{"formula": "zirconium copper carbide (Zr3Cu3C)", "sg": "No. 227", "xc": "r2SCAN meta-GGA", "real part of the dielectric function at 633 nm": -4.9, "optical dielectric constant (imaginary part, 633 nm)": 20}
{"formula": "intermetallic La2Ru", "sg": "No. 62", "xc": "r2SCAN meta-GGA", "real part of the dielectric function at 633 nm": 7.1, "optical dielectric constant (imaginary part, 633 nm)": 20}
{"formula": "iron cobalt silicide (Fe3Co3Si2)", "sg": "No. 160", "xc": "r2SCAN meta-GGA", "real part of the dielectric function at 633 nm": 11, "optical dielectric constant (imaginary part, 633 nm)": 26}
{"formula": "intermetallic CrFe2Zn", "sg": "No. 65", "xc": "r2SCAN meta-GGA", "real part of the dielectric function at 633 nm": 2.5, "optical dielectric constant (imaginary part, 633 nm)": 24}
{"formula": "hafnium nickel carbide (Hf4NiC2)", "sg": "No. 63", "xc": "r2SCAN meta-GGA", "real part of the dielectric function at 633 nm": 2.4, "optical dielectric constant (imaginary part, 633 nm)": 14}
{"formula": "PrCdTl", "sg": "P63/mmc", "xc": "r2SCAN meta-GGA", "real part of the dielectric function at 633 nm": 2.9, "optical dielectric constant (imaginary part, 633 nm)": 19}
{"formula": "η-Hf3N2", "sg": "R-3m", "xc": "r2SCAN meta-GGA", "real part of the dielectric function at 633 nm": -1.1, "optical dielectric constant (imaginary part, 633 nm)": 16}
{"formula": "intermetallic PtAg5", "sg": "No. 65", "xc": "r2SCAN meta-GGA", "real part of the dielectric function at 633 nm": -9.4, "optical dielectric constant (imaginary part, 633 nm)": 9.4}
{"formula": "cerium nickel germanide (CeNi2Ge2)", "sg": "No. 139", "xc": "r2SCAN meta-GGA", "real part of the dielectric function at 633 nm": -2.9, "optical dielectric constant (imaginary part, 633 nm)": 12}
{"formula": "barium calcium copper oxide (Ba4CaCu3O9)", "sg": "No. 223", "xc": "r2SCAN meta-GGA", "real part of the dielectric function at 633 nm": 2.2, "optical dielectric constant (imaginary part, 633 nm)": 1.1}
{"formula": "Ni3Al5", "sg": "C2/c", "xc": "r2SCAN meta-GGA", "real part of the dielectric function at 633 nm": -3.1, "optical dielectric constant (imaginary part, 633 nm)": 28}
{"formula": "FeCo3", "sg": "I4/mmm", "xc": "r2SCAN meta-GGA", "real part of the dielectric function at 633 nm": -7.7, "optical dielectric constant (imaginary part, 633 nm)": 25}
{"formula": "intermetallic Co2HfIn", "sg": "No. 225", "xc": "r2SCAN meta-GGA", "real part of the dielectric function at 633 nm": 10, "optical dielectric constant (imaginary part, 633 nm)": 17}
{"formula": "intermetallic Hf3Pd4In2", "sg": "No. 164", "xc": "r2SCAN meta-GGA", "real part of the dielectric function at 633 nm": -0.98, "optical dielectric constant (imaginary part, 633 nm)": 14}
{"formula": "La5TeS4", "sg": "Immm", "xc": "r2SCAN+rVV10", "real part of the dielectric function at 633 nm": -2.2, "optical dielectric constant (imaginary part, 633 nm)": 2.2}
{"formula": "Sc6Ru5Pt", "sg": "Cmmm", "xc": "r2SCAN meta-GGA", "real part of the dielectric function at 633 nm": 1.9, "optical dielectric constant (imaginary part, 633 nm)": 11}
{"formula": "intermetallic Mg5In", "sg": "No. 8", "xc": "r2SCAN meta-GGA", "real part of the dielectric function at 633 nm": -34, "optical dielectric constant (imaginary part, 633 nm)": 13}
{"formula": "BaPdSn3", "sg": "I4mm", "xc": "r2SCAN meta-GGA", "real part of the dielectric function at 633 nm": 1.1, "optical dielectric constant (imaginary part, 633 nm)": 22}
{"formula": "gold bismuth antimonide (AuBiSb)", "sg": "No. 198", "xc": "r2SCAN+rVV10", "real part of the dielectric function at 633 nm": -11, "optical dielectric constant (imaginary part, 633 nm)": 32}
{"formula": "intermetallic Ni4Zn3Sn", "sg": "No. 139", "xc": "r2SCAN meta-GGA", "real part of the dielectric function at 633 nm": -5.8, "optical dielectric constant (imaginary part, 633 nm)": 11}
{"formula": "ZrRhPt6", "sg": "P4/mmm", "xc": "r2SCAN meta-GGA", "real part of the dielectric function at 633 nm": 2.2, "optical dielectric constant (imaginary part, 633 nm)": 36}
{"formula": "intermetallic Cr2Mn3Ga", "sg": "No. 123", "xc": "r2SCAN meta-GGA", "real part of the dielectric function at 633 nm": 0.62, "optical dielectric constant (imaginary part, 633 nm)": 15}
{"formula": "Zr6PtC4", "sg": "Cmcm", "xc": "r2SCAN meta-GGA", "real part of the dielectric function at 633 nm": 2.1, "optical dielectric constant (imaginary part, 633 nm)": 12}
{"formula": "intermetallic VRh6Pt5", "sg": "No. 65", "xc": "r2SCAN meta-GGA", "real part of the dielectric function at 633 nm": -31, "optical dielectric constant (imaginary part, 633 nm)": 35}
{"formula": "Zr5As3S", "sg": "No. 193", "xc": "r2SCAN meta-GGA", "real part of the dielectric function at 633 nm": -8.2, "optical dielectric constant (imaginary part, 633 nm)": 23}
{"formula": "intermetallic ZrRuPt2", "sg": "No. 123", "xc": "r2SCAN meta-GGA", "real part of the dielectric function at 633 nm": 12, "optical dielectric constant (imaginary part, 633 nm)": 20}
{"formula": "Sr2IrInN", "sg": "P4/mmm", "xc": "r2SCAN meta-GGA", "real part of the dielectric function at 633 nm": -13, "optical dielectric constant (imaginary part, 633 nm)": 8.4}
{"formula": "gallium hafnium selenide (GaHfSe)", "sg": "No. 129", "xc": "r2SCAN meta-GGA", "real part of the dielectric function at 633 nm": 6.2, "optical dielectric constant (imaginary part, 633 nm)": 11}
{"formula": "TiAsS", "sg": "No. 71", "xc": "r2SCAN meta-GGA", "real part of the dielectric function at 633 nm": 8.3, "optical dielectric constant (imaginary part, 633 nm)": 27}
{"formula": "LaRu2CP", "sg": "No. 63", "xc": "r2SCAN meta-GGA", "real part of the dielectric function at 633 nm": 5.2, "optical dielectric constant (imaginary part, 633 nm)": 17}
{"formula": "Ca4Zn3Ge", "sg": "R-3m", "xc": "r2SCAN meta-GGA", "real part of the dielectric function at 633 nm": -5.7, "optical dielectric constant (imaginary part, 633 nm)": 13}
{"formula": "intermetallic CaIrZnGa", "sg": "No. 36", "xc": "r2SCAN meta-GGA", "real part of the dielectric function at 633 nm": -11, "optical dielectric constant (imaginary part, 633 nm)": 22}